Computed values

1. CuNa₃Cl₆ in No. 166: r²SCAN+rVV10 shifted to the HSE06 gap computed absorption onset relative to the band gap 0.09 eV, direct absorption onset at α = 10 μm⁻¹ 1.76 eV, α at 589 nm (direct transitions only) 51 per μm, ideal solar cell efficiency for a 0.5 μm thick absorber with direct absorption only 28.6 %
2. Ba2PN3 in Cmcm: r²SCAN shifted to the HSE06 gap computed absorption onset relative to the band gap 0.26 eV, direct absorption onset at α = 10 μm⁻¹ 3.46 eV, α at 589 nm (direct transitions only) 0.00 per μm, ideal solar cell efficiency for a 0.5 μm thick absorber with direct absorption only 6.4 %
3. Sr2CaBi2 in P-3m1: r²SCAN+rVV10 shifted to the HSE06 gap computed absorption onset relative to the band gap 0.68 eV, direct absorption onset at α = 10 μm⁻¹ 1.75 eV, α at 589 nm (direct transitions only) 22 per μm, ideal solar cell efficiency for a 0.5 μm thick absorber with direct absorption only 11.5 %
4. SnRb₂AsH in No. 11: r²SCAN+rVV10 shifted to the HSE06 gap computed absorption onset relative to the band gap 0.09 eV, direct absorption onset at α = 10 μm⁻¹ 2.44 eV, α at 589 nm (direct transitions only) 3.6 per μm, ideal solar cell efficiency for a 0.5 μm thick absorber with direct absorption only 27.2 %
5. BiInK₂O in No. 11: r²SCAN+rVV10 shifted to the HSE06 gap computed absorption onset relative to the band gap 0.02 eV, direct absorption onset at α = 10 μm⁻¹ 1.85 eV, α at 589 nm (direct transitions only) 20 per μm, ideal solar cell efficiency for a 0.5 μm thick absorber with direct absorption only 24.2 %
6. SnFe₂Br₈ in No. 12: r²SCAN+U+rVV10 shifted to the HSE06 gap computed absorption onset relative to the band gap 0.00 eV, direct absorption onset at α = 10 μm⁻¹ 2.06 eV, ideal solar cell efficiency for a 0.5 μm thick absorber with direct absorption only 23.5 %
7. InKTe₂ in No. 140: r²SCAN+rVV10 shifted to the HSE06 gap computed absorption onset relative to the band gap 0.79 eV, direct absorption onset at α = 10 μm⁻¹ 2.83 eV, α at 589 nm (direct transitions only) 0.00 per μm, ideal solar cell efficiency for a 0.5 μm thick absorber with direct absorption only 8.1 %
8. ZnLi₂SiTe₄ in No. 82: r²SCAN+rVV10 shifted to the HSE06 gap computed absorption onset relative to the band gap 0.53 eV, direct absorption onset at α = 10 μm⁻¹ 2.99 eV, α at 589 nm (direct transitions only) 0.00 per μm, ideal solar cell efficiency for a 0.5 μm thick absorber with direct absorption only 5.7 %
9. ThPbTl₂Se₄ in No. 10: r²SCAN+rVV10 shifted to the HSE06 gap computed absorption onset relative to the band gap 0.49 eV, direct absorption onset at α = 10 μm⁻¹ 2.78 eV, α at 589 nm (direct transitions only) 1.5 per μm, ideal solar cell efficiency for a 0.5 μm thick absorber with direct absorption only 17.0 %
10. FrKNaSb in P-3m1: r²SCAN+rVV10 shifted to the HSE06 gap computed absorption onset relative to the band gap 0.19 eV, direct absorption onset at α = 10 μm⁻¹ 1.85 eV, α at 589 nm (direct transitions only) 32 per μm, ideal solar cell efficiency for a 0.5 μm thick absorber with direct absorption only 23.1 %
11. Ta₂FeSr₃O₉ in No. 12: r²SCAN+U shifted to the HSE06 gap computed absorption onset relative to the band gap 0.53 eV, direct absorption onset at α = 10 μm⁻¹ 5.18 eV, α at 589 nm (direct transitions only) 0.00 per μm, ideal solar cell efficiency for a 0.5 μm thick absorber with direct absorption only 10.2 %
12. HgLiI₃ in No. 36: r²SCAN shifted to the HSE06 gap + spin-orbit coupling computed absorption onset relative to the band gap 0.04 eV, direct absorption onset at α = 10 μm⁻¹ 3.09 eV, α at 589 nm (direct transitions only) 0.00 per μm, ideal solar cell efficiency for a 0.5 μm thick absorber with direct absorption only 13.2 %
13. C₂₂H₃₀O₆S₂ in No. 2: r²SCAN+rVV10 shifted to the HSE06 gap computed absorption onset relative to the band gap 0.07 eV, direct absorption onset at α = 10 μm⁻¹ 2.78 eV, α at 589 nm (direct transitions only) 0.00 per μm, ideal solar cell efficiency for a 0.5 μm thick absorber with direct absorption only 4.7 %
14. PuBaO₂N in No. 123: r²SCAN shifted to the HSE06 gap computed absorption onset relative to the band gap 0.81 eV, direct absorption onset at α = 10 μm⁻¹ 3.33 eV, α at 589 nm (direct transitions only) 0.00 per μm, ideal solar cell efficiency for a 0.5 μm thick absorber with direct absorption only 4.0 %
15. NbLiNaBr₆ in No. 163: r²SCAN+rVV10 shifted to the HSE06 gap computed absorption onset relative to the band gap 0.17 eV, direct absorption onset at α = 10 μm⁻¹ 1.65 eV, α at 589 nm (direct transitions only) 0.00 per μm, ideal solar cell efficiency for a 0.5 μm thick absorber with direct absorption only 15.5 %
16. PuTlH₂Br₈ in No. 2: r²SCAN+rVV10 shifted to the HSE06 gap computed absorption onset relative to the band gap 0.22 eV, direct absorption onset at α = 10 μm⁻¹ 1.53 eV, α at 589 nm (direct transitions only) 11 per μm, ideal solar cell efficiency for a 0.5 μm thick absorber with direct absorption only 26.0 %